RPBE//rev-vdW-DF2 predicts that the reaction HCOOH* → CHOH* + O* on Mo(110) precovered with 2.3 (Cp) per nm² (1.75 nm² cell) (remark: the barrier may be too high, as the path starts above the reactants' lowest state; the clean surface's cell may differ in width) has an E_TS(covered) − E_TS(clean), both relative to the gas phase of 0.31 eV.

rev-vdW-DF2 gives the reaction Si2H6* → SiH3SiH2* + H* on Ni/Si-terminated NiSi(111) precovered with 2.6 Si per nm² (1.16 nm² cell) (remark: this method missed its lab check on clean surfaces' barriers; it binds differently on the clean surface; the clean surface's value is doubtful) an E_TS(covered) − E_TS(clean), both relative to the gas phase of 0.32 eV.

RPBE//rev-vdW-DF2 gives the reaction Ni(iPr-amd)2* → Ni(CH3CH(CH2)NC(CH3)NCH(CH3)CH3)(iPr-amd)* + H* on Al/Ni-terminated NiAl(110) precovered with 12.2 Al per nm² (1.64 nm² cell, iPr-amd: N,N'-diisopropylacetamidinate) (remark: the surface itself rearranges; the clean surface was searched harder than the layer; it binds differently on the clean surface) an E_TS(covered) − E_TS(clean), both relative to the gas phase of -1.49 eV.

optB88-vdW//rev-vdW-DF2 gives RhCl(CO)2* → RhCl(CO)* + CO* on Rh(111) with 7.9 CO/nm² preadsorbed (periodic surface cell of 1.01 square nanometres) (remark: the same calculation in rev-vdW-DF2 missed its lab check on clean surfaces' barriers) an E_TS(covered) − E_TS(clean), both relative to the gas phase of 1.31 eV.

rev-vdW-DF2 gives the surface reaction Al(CH3)2Cl(a) → Al(CH3)Cl(a) + CH3(a) on Al-terminated θ-CuAl2(001) prefunctionalized with 2.2 acac groups/nm² (1.83 nm² cell, acac: acetylacetonate) (remark: this method missed its lab check on clean surfaces' barriers; the layer has a lower arrangement that the search missed; the surface itself rearranges; it binds differently on the clean surface; the clean surface's cell may differ in width) an E_TS(covered) − E_TS(clean), both relative to the gas phase of 0.30 eV.

optB88-vdW//rev-vdW-DF2 predicts that the reaction Ru(EtCp)(dmpd)* + O* → Ru(dmpd)* + cyclo[C(CH2CH3)(O)CHCHCHCH]* on Ru(0001) precovered with 5.0 O per nm² (1.59 nm² cell, dmpd: 2,4-dimethylpentadienyl) (remark: the same calculation in rev-vdW-DF2 missed its lab check on clean surfaces' barriers; a lower path, on which other bonds change too, may exist; DFT didn't follow the whole path; the clean surface's cell may differ in width; the clean surface's value is doubtful; it binds differently on the clean surface) has an E_TS(covered) − E_TS(clean), both relative to the gas phase of -0.11 eV.

r2SCAN+rVV10//rev-vdW-DF2 predicts that Co(CH2CHCH2)(ad) → Co(CH2CHCH)(ad) + H(ad) on Co/Si-terminated CoSi(100) precovered with 15.4 × 10¹⁴ Si atoms/cm² (periodic surface cell of 1.17 square nanometres) (remark: the same calculation in rev-vdW-DF2 missed its lab check on clean surfaces' barriers; the surface itself rearranges; the barrier may be too low, as DFT didn't follow the whole path; the slab's lower magnetic state isn't used) has an E_TS(covered) − E_TS(clean), both relative to the gas phase of -0.30 eV.

rev-vdW-DF2 gives the reaction SiCH3* + H* → CH4* + Si* on Si-terminated tetragonal MoSi2(112) precovered with 14.5 O per nm² (periodic surface cell of 1.24 square nanometres) (remark: this method missed its lab check on clean surfaces' barriers; the layer has a lower arrangement that the search missed; the surface itself rearranges; the layer rearranges into a higher form than its reference, and a lower one may exist; may include a further rebuilding of the surface) an E_TS(covered) − E_TS(clean), both relative to the gas phase of 0.92 eV.

r2SCAN+rVV10//rev-vdW-DF2 gives the reaction NO* → N* + O* on Ir(111) precovered with 9.7 O per nm² (1.03 nm² cell) (remark: the same calculation in rev-vdW-DF2 missed its lab check on clean surfaces' barriers; the barrier may be too high, as the path starts above the reactants' lowest state; the layer rearranges into a higher form than its reference, and a lower one may exist; the search may have missed a lower arrangement of the layer) an E_TS(covered) − E_TS(clean), both relative to the gas phase of 1.77 eV.

rev-vdW-DF2 gives the reaction SiH2Cl2* → SiH2Cl* + Cl* on Si-terminated C54-TiSi2(111) precovered with 3.7 N(CH3)2 per nm² (1.36 nm² cell) (remark: this method missed its lab check on clean surfaces' barriers; the layer rearranges into a higher form than its reference, and a lower one may exist; it binds differently on the clean surface; the clean surface's value is doubtful) an E_TS(covered) − E_TS(clean), both relative to the gas phase of 0.98 eV.